DFT results

With HSE, we obtain for an As antisite on the B site complexed with an interstitial H atom (As$_\text{B}$–H$_\text{i}$) in zinc-blende AsB (energetically preferred configuration in each charge state) (remark: not checked against measurements) a relaxation volume for q = -1, E$_{F}$ at the VBM of 20.1 Å³, a relaxation volume in charge state -1 with the Fermi level at the conduction band minimum of 21.2 Å³, a strain derivative of the defect formation energy, dE_f/dε, for biaxial tension in the (001) plane, q = -1, E$_{F}$ at the VBM of -278 meV/%, a strain derivative of the defect formation energy for uniaxial stress along [110] (tensile strain positive), charge state -1, E$_{F}$ at the VBM, minimum over defect orientations of -142 meV/% and a max. dE_f/dε over orientations (uniaxial stress ∥ [110], tensile ε > 0, q = -1, E$_{F}$ = E$_{VBM}$) of -131 meV/%.
Calculations on Bi on Hf's site in HfSiO4 (I41/amd) (in its lowest form at each charge) with r²SCAN (remark: not checked against measurements) yield a relaxation volume ΔV$_{rel}$ of the 0 charge state of 8.7 Å³.
Calculations on interstitial Cu in monoclinic HfO2 (P21/c) (in its lowest form at each charge) with HSE (remark: not checked against measurements) yield a relaxation volume for q = +1, E$_{F}$ at the VBM of 6.1 Å³, a relaxation volume in charge state +1 with the Fermi level at the conduction band minimum of 6.2 Å³, a strain derivative of the defect formation energy, dE_f/dε, for biaxial tension in the (001) plane, q = +1, E$_{F}$ at the VBM of -93 meV/% and a strain sensitivity of the charged-state formation energy at the VBM, q = +1, uniaxial tensile stress along [100], signed per unit tensile strain of -10 meV/%.
With HSE, we obtain for N replacing O complexed with the O vacancy (NO–VO) in monoclinic GaInO$_{4}$Zn (P2/m, no. 10) (ordered cation sublattice, most stable configuration taken separately for each charge state) (remark: the pair may not be bound; not checked against measurements) a relaxation volume for q = +2, E$_{F}$ at the VBM of 10.0 Å³ and a relaxation volume in charge state +2 with the Fermi level at the conduction band minimum of 17.4 Å³.
With HSE, we obtain for an interstitial H atom (H$_\text{i}$) in CdTe (minimum-energy geometry along the jump path) (remark: not checked against measurements) a relaxation volume for q = +1, E$_{F}$ at the VBM of 22.4 Å³ and a relaxation volume in charge state +1 with the Fermi level at the conduction band minimum of 36.2 Å³.
With GGA-PBEsol, we obtain for Al replacing Si (AlSi) in B20 CoSi (remark: not checked against measurements) a relaxation volume of 2.2 Å³, a biaxial strain coefficient of the formation energy, (001) plane, tensile strain positive of -40 meV/% and a strain derivative of the defect formation energy under uniaxial tension along [100] of -15 meV/%.
With GGA-PBEsol, we obtain for an interstitial Au atom (Au$_\text{i}$) in zinc-blende Si$_{0.5}$Ge$_{0.5}$ (ordered alloy, at the energy minimum of the migration path) (remark: a rival form or path lies close; not checked against measurements) a relaxation volume for q = -1, E$_{F}$ at the VBM of 17.2 Å³ and a relaxation volume in charge state -1 with the Fermi level at the conduction band minimum of 20.3 Å³.
Calculations on Cl on C's site in 4H-SiC (P63mc) (in its lowest form at each charge) with DD-r2SCAN (remark: not checked against measurements) yield a relaxation volume for q = +3, E$_{F}$ at the VBM of 10.0 Å³, a relaxation volume in charge state +3 with the Fermi level at the conduction band minimum of 11.4 Å³, a strain derivative of the defect formation energy, dE_f/dε, for biaxial tension in the (001) plane, q = +3, E$_{F}$ at the VBM of -385 meV/% and a strain sensitivity of the charged-state formation energy at the VBM, q = +3, uniaxial tensile stress along [100], signed per unit tensile strain of -154 meV/%.
With r²SCAN, we obtain for In replacing Ga complexed with the Ga vacancy (InGa–VGa) in beta-Ga$_{2}$O$_{3}$ (C2/m, no. 12) (energetically preferred configuration in each charge state) (remark: not checked against measurements) a relaxation volume for q = -2, E$_{F}$ at the VBM of 8.2 Å³ and a relaxation volume in charge state -2 with the Fermi level at the conduction band minimum of -6.2 Å³.
Calculations on Ca on Zn's site next to a vacancy of Zn in wurtzite ZnO (P63mc) (in the lowest form on its migration path) with GGA-PBEsol (remark: a rival form or path lies close; not checked against measurements) yield a relaxation volume for q = -2, E$_{F}$ at the VBM of 5.4 Å³ and a relaxation volume in charge state -2 with the Fermi level at the conduction band minimum of 2.3 Å³.
With HSE, we obtain for an interstitial H atom (H$_\text{i}$) in rhombohedral perovskite AlLaO$_{3}$ (minimum-energy geometry along the jump path) (remark: rough, as the host's stress is far from linear; a rival form or path lies close; not checked against measurements) a relaxation volume for q = +1, E$_{F}$ at the VBM of 4.1 Å³ and a relaxation volume in charge state +1 with the Fermi level at the conduction band minimum of 2.7 Å³.
With r²SCAN, we obtain for H diffusing interstitially in hexagonal Zr (P6$_{3}$/mmc, no. 194) (H in 3-fold Zr coordination at the rate-determining saddle point for three-dimensional diffusion) (remark: rough, from a coarse k-mesh) a relaxation volume of 4.1 Å³.
Calculations on the Ti vacancy (VTi) in rock-salt CTi with GGA-PBEsol (remark: not checked against measurements) yield a relaxation volume of -1.0 Å³, a biaxial strain coefficient of the formation energy, (001) plane, tensile strain positive of 25 meV/% and a strain derivative of the defect formation energy under uniaxial tension along [100] of 10 meV/%.
Calculations on interstitial H next to interstitial H in MgO (Fm-3m) (in its lowest form at each charge) with HSE (remark: not checked against measurements) yield a relaxation volume ΔV$_{rel}$ of the 0 charge state of 13.3 Å³, a dE_f/dε for biaxial strain in the (001) plane, tension positive, q = 0 of -189 meV/%, a lowest slope of formation energy vs. tensile strain among defect orientations, uniaxial stress along [110], charge 0 of -117 meV/% and a strain derivative of the defect formation energy for uniaxial stress along [110] (tensile strain positive), charge state 0, maximum over defect orientations of -64 meV/%.
Calculations on a substitutional As dopant complexed with an interstitial O atom (As$_\text{Ge}$–O$_\text{i}$) in Ge (energetically preferred configuration in each charge state) with HSE yield a relaxation volume for q = +1, E$_{F}$ at the VBM of 15.5 Å³, a relaxation volume in charge state +1 with the Fermi level at the conduction band minimum of 23.7 Å³, a (dE_f/dε_∥)_min over orientations, (001) biaxial strain, tension positive, q = +1, E$_{F}$ = E$_{VBM}$ of -96 meV/%, an upper bound over defect orientations of the formation energy change per unit tensile biaxial strain in the (001) plane, charge +1, Fermi level at VBM of -88 meV/%, a strain derivative of the defect formation energy for uniaxial stress along [110] (tensile strain positive), charge state +1, E$_{F}$ at the VBM, minimum over defect orientations of -84 meV/% and a max. dE_f/dε over orientations (uniaxial stress ∥ [110], tensile ε > 0, q = +1, E$_{F}$ = E$_{VBM}$) of -4 meV/%.
With r²SCAN, we obtain for Ge replacing Si (GeSi) in β-N$_{4}$Si$_{3}$ (P6$_{3}$/m, no. 176) (energetically preferred configuration in each charge state) (remark: not checked against measurements) a relaxation volume for q = -2, E$_{F}$ at the VBM of 6.7 Å³, a relaxation volume in charge state -2 with the Fermi level at the conduction band minimum of 2.1 Å³, a strain derivative of the defect formation energy, dE_f/dε, for biaxial tension in the (001) plane, q = -2, E$_{F}$ at the VBM of -251 meV/%, a strain derivative of the defect formation energy for uniaxial stress along [100] (tensile strain positive), charge state -2, E$_{F}$ at the VBM, minimum over defect orientations of -167 meV/% and a max. dE_f/dε over orientations (uniaxial stress ∥ [100], tensile ε > 0, q = -2, E$_{F}$ = E$_{VBM}$) of 27 meV/%.
Calculations on interstitial Zn in hexagonal La2O3 (P-3m1) (in the lowest form on its migration path) with HSE (remark: not checked against measurements) yield a relaxation volume ΔV$_{rel}$ of the 0 charge state of 13.2 Å³.
Calculations on Se on O's site in monoclinic ZrO2 (P21/c) (in its lowest form at each charge) with r²SCAN (remark: not checked against measurements) yield a relaxation volume ΔV$_{rel}$ of the 0 charge state of 4.4 Å³, a dE_f/dε for biaxial strain in the (001) plane, tension positive, q = 0 of -331 meV/% and a formation energy change per unit tensile strain under [100] uniaxial stress, defect charge 0 of -11 meV/%.
With r²SCAN, we obtain for C on Si's site in RhSi (Pnma) a defect relaxation volume (192-site supercell) of -4.6 Å³, a separation between the defect atom and its nearest Rh neighbour of 2.12 Å, an off-center displacement of the C defect atom of 0.44 Å and a net atomic charge of the C defect atom from Bader analysis of -0.60 e.
With DD-r2SCAN, we obtain for C replacing Al complexed with N replacing O (CAl–NO) in sapphire (Al$_{2}$O$_{3}$) (energetically preferred configuration in each charge state) (remark: not checked against measurements) a relaxation volume ΔV$_{rel}$ of the 0 charge state of 0.8 Å³, a dE_f/dε for biaxial strain in the (001) plane, tension positive, q = 0 of 120 meV/%, a lowest slope of formation energy vs. tensile strain among defect orientations, uniaxial stress along [100], charge 0 of 26 meV/% and a strain derivative of the defect formation energy for uniaxial stress along [100] (tensile strain positive), charge state 0, maximum over defect orientations of 54 meV/%.
Calculations on Cd on Ti's site in rock-salt TiN (Fm-3m) with r²SCAN (remark: not checked against measurements) yield a relaxation volume of 6.9 Å³, a biaxial strain coefficient of the formation energy, (001) plane, tensile strain positive of -200 meV/% and a strain derivative of the defect formation energy under uniaxial tension along [100] of -82 meV/%.
With DD-r2SCAN, we obtain for Zr replacing Ge (ZrGe) in argutite (GeO$_{2}$) (energetically preferred configuration in each charge state) (remark: not checked against measurements) a relaxation volume ΔV$_{rel}$ of the 0 charge state of 10.9 Å³, a dE_f/dε for biaxial strain in the (001) plane, tension positive, q = 0 of -189 meV/% and a formation energy change per unit tensile strain under [100] uniaxial stress, defect charge 0 of -50 meV/%.
With DD-r2SCAN, we obtain for Mg replacing Al complexed with the Al vacancy (MgAl–VAl) in AlN (energetically preferred configuration in each charge state) (remark: the spin is unsure; not checked against measurements) a relaxation volume ΔV$_{rel}$ of the 0 charge state of 10.5 Å³, a dE_f/dε for biaxial strain in the (001) plane, tension positive, q = 0 of -249 meV/%, a lowest slope of formation energy vs. tensile strain among defect orientations, uniaxial stress along [100], charge 0 of -90 meV/% and a strain derivative of the defect formation energy for uniaxial stress along [100] (tensile strain positive), charge state 0, maximum over defect orientations of -88 meV/%.
Calculations on a B-vacancy complex (BSi–VSi) in Si (minimum-energy geometry along the jump path) with GGA-PBEsol (remark: a rival form or path lies close; the same calculation in r2SCAN missed its lab check) yield a relaxation volume ΔV$_{rel}$ of the 0 charge state of -27.0 Å³.